{"formula": "the reaction BBB* → B2* + B* on Si-terminated tetragonal WSi2(112)", "xc": "RPBE//rev-vdW-DF2", "remark": "not checked against measurements; an adsorbed atom has sunk below the surface", "Δ_rE for separately adsorbed species [eV]": 0.39}
{"formula": "gaseous P(NH2)⁻", "case": "doublet, anion of: amidophosphorus", "xc": "ωB97X-D3(BJ)", "Hirshfeld charge of the phosphorus atom [e]": -0.78, "Hirshfeld fragment charge of the amide (NH2) ligand [e]": -0.22, "Hirshfeld spin population on the P atom": 0.85, "Hirshfeld spin population ρ_s(amido)": 0.15}
{"formula": "amorphous Si3N4 with 4.3 NH2 and 4.3 NH per nm²", "case": "reaction [CH3O3S]* + Hf(NMe2)4 → NMe2* + [CH3O3S]Hf(NMe2)3 (Hf(NMe2)4 = tetrakis(dimethylamido)hafnium) at a full inhibitor layer of methanesulfonic acid (bound by MeSO3H + NH2* → CH3SO3* + NH3; 3.4 per nm²), 1.16 nm² cell", "xc": "ωB97M-V//r²SCAN+rVV10", "remark": "not checked against measurements; its edge-sharing tetrahedra may be unusually reactive; one patch of a glass that a learned potential made; the slab has a lower form", "energy of the adsorbed products relative to the separated reactants [eV]": -1.54, "reaction energy including product desorption, relative to the separated reactants [eV]": -0.52}
{"formula": "4H-carborundum", "case": "complex formed by a Mg dopant on a Si site and a vacancy on the C sublattice, 4H polytype, charge -1, spin 1/2, on the hexagonal site of C and the quasi-cubic site of Si, about Cs symmetry, nucleus: Si with 3 C at 1.88 Å, with the most spin", "xc": "HSE06", "remark": "the isotropic part lacks core polarization", "A_iso(²⁹Si) [MHz]": -348, "²⁹Si anisotropic hyperfine parameter b (with A∥ = a + 2b) [MHz]": -50.2}
{"formula": "Nb₂AlC MAX phase", "sg": "P6₃/mmc", "case": "orientation-averaged, single crystal, diffuse surface scattering (p = 0)", "xc": "RPBE + a Boltzmann size-effect model", "remark": "not checked against measurements; its bulk resistivity comes from a calculation that missed its lab check", "ρ(295 K) of a square wire, w = h = 5 nm [μΩ·cm]": 72.3, "ρ(295 K) of a square wire, w = h = 10 nm [μΩ·cm]": 50.2, "ρ(295 K) of a square wire, w = h = 20 nm [μΩ·cm]": 39.1, "ρ(295 K) of a square wire, w = h = 50 nm [μΩ·cm]": 32.7}
{"formula": "Rh", "sg": "Fm-3m", "case": "jump of one solute Sb atom into a neighboring Rh vacancy, 2.69 Å jump with fractional vector 0, 0.5, 0.5", "xc": "LAK + a wind-force scattering model", "remark": "the same calculation in r2SCAN missed its lab check; its sign is often wrong in transition metals", "wind effective charge–resistivity product K for current along the hop direction (negative if the atom is pushed with the electrons) [μΩ·cm]": 80}
{"formula": "TMS-functionalized α-cristobalite SiO₂(101) with 2.4 O-TMS and 2.4 OH per nm²", "case": "surface Si atom (bonded to O and 2 C, and to O of the adsorbate; 1.2 Å below the adsorbate-free surface's top heavy atom) beside reacted O2 (turned into CH3O2 (with CH3 from the slab, on Si)), θ = 0.61 nm⁻²", "xc": "r²SCAN ΔSCF on r²SCAN+rVV10 geometries", "remark": "its lab check passed, but had no case like this; one of several forms of this termination; other products may be lower", "Si 2p3/2 BE (vs. E_vac of the adsorbate-free surface, one-point calibration to experiment) [eV]": 106.64, "Si 2p3/2 binding energy shift relative to the substrate peak [eV]": -1.20, "initial-state part of BE(Si 2p3/2) − BE(substrate Si 2p3/2) [eV]": -1.04, "final-state (screening) contribution to the Si 2p3/2 binding energy shift from the substrate line [eV]": -0.16}
{"formula": "pristine Ir(111)", "case": "O atom (bonded to 3 Ir of the surface; accepting an H bond from O) of reacted H2O2 (split into H2O (on Ir) and O (on Ir)), θ = 0.98 nm⁻²", "xc": "r²SCAN ΔSCF on r²SCAN+rVV10 geometries", "remark": "other products may be lower", "O 1s XPS peak position on a Fermi-referenced binding-energy scale calibrated with one measured line [eV]": 530.34}
{"formula": "HfSi (hafnium monosilicide)", "sg": "Pnma", "case": "off-center Cl on the Hf site", "xc": "RPBE", "remark": "not checked against measurements", "formation energy relative to the most stable Cl site in the extreme Hf-rich limit, where a native defect has zero formation energy [eV]": 5.31, "formation energy relative to the most stable Cl site in the extreme Si-rich limit, where a native defect has zero formation energy [eV]": 0.00, "defect formation energy relative to the lowest-energy Cl site, with chemical potentials halfway between their extremes [eV]": 1.93}
{"formula": "wet-chemical Si-H bond oxidation by aqueous H₂O₂ in a Si(GeH₃)(OH)₂-H cluster representing SiGe", "case": "stepwise oxidation mechanism, 3 additional explicit waters, etchant concentration 1 mol/L", "xc": "r²SCAN-D4/SMD//B3LYP-D4", "remark": "this method missed its lab check; in ωB97M-V/SMD it lies below a neighboring minimum, so is no barrier from that side", "Gibbs free energy of the first transition state (Si-O bond formation and H transfer) relative to the separated reactants at 25 °C [kJ mol⁻¹]": 51.9}
{"formula": "reaction [Ce(H₂O)₈]³⁺ + C₂H₄NO₂⁻ ⇌ [Ce(C₂H₄NO₂)(H₂O)₇]²⁺ + H₂O in aqueous solution", "case": "ligand, in any protonation state: glycinate", "xc": "ωB97M-V/C-PCM//B3LYP-D4 with no outer waters", "remark": "the same calculation in ωB97M-V/SMD missed its lab check", "common logarithm of the equilibrium binding constant at 25 °C": 16.4}
{"formula": "amorphous Ga-Zn oxide (Ga:Zn = 5:1)", "case": "60 Ga atoms, defect-free, quenched sample 1", "xc": "r²SCAN", "remark": "not checked against measurements; a learned potential made the glass", "standard deviation of per-atom Ga 1s binding-energy shifts in the initial-state approximation [eV]": 0.22, "lowest Ga 1s binding energy relative to the mean over Ga atoms (initial state) [eV]": -0.44, "maximum initial-state Ga 1s CLS (site BE minus the atoms' mean BE) [eV]": 0.55}
{"formula": "polar orthorhombic (Pca21) Hf0.5Zr0.5O2 with Ca on 3.12% of the cation sites and compensating vacancies on 1.56% of the O sites", "case": "(001) film at 0% biaxial strain, one quasi-random Zr16Hf15CaO63 cell, lowest unconstrained path found for polarization reversal in 32 formula units", "xc": "r²SCAN+rVV10", "remark": "not checked against measurements", "ΔE_sw (switching barrier) [meV per formula unit]": 37.3}
{"formula": "the reaction AlH3* → AlH2* + H* on Mo(110)", "xc": "harmonic transition-state theory on rev-vdW-DF2", "remark": "this method missed its lab check on barriers", "log10(k_1/s⁻¹), forward step, T = 200 °C": 9.9, "log10(k_1/s⁻¹), forward step, T = 300 °C": 10.4, "log10(k_1/s⁻¹), forward step, T = 400 °C": 10.7, "log10 of the reverse rate constant in s⁻¹ at 300 °C, per site at unit coverages": 7.8, "log10 of the reactive sticking probability at 300 °C": 0.0}
{"formula": "post-reaction complex for the gas-phase ligand metathesis NiCl₂ + Al(CH₃)₃ → Ni(CH₃)Cl + Al(CH₃)₂Cl", "case": "S = 1", "xc": "ωB97X-D3(BJ)", "length of the Ni–Cl bond that is cleaved in the reaction [Å]": 2.28, "Ni-Cl MBO (bond broken on reaction)": 0.57, "length of the Al–C bond that is cleaved in the reaction [Å]": 4.62, "Al-C MBO (bond broken on reaction)": 0.00, "r(Ni–C) for the bond made in the reaction [Å]": 1.93, "MBO of the Ni–C bond that forms in the reaction": 1.07}
{"formula": "V/1H-MoSe₂ monolayer with one upper-face Se monovacancy (one V atom, no substrate)", "case": "relaxed adsorption configuration, approached from below", "xc": "r²SCAN+rVV10", "atoms-in-molecules (AIM) charge on V [e]": 0.97, "Hirshfeld spin moment of V [μB]": 3.21, "total spin moment M_tot [μB]": 5, "shortest V-Se distance [Å]": 2.45, "shortest V-Mo distance [Å]": 2.99}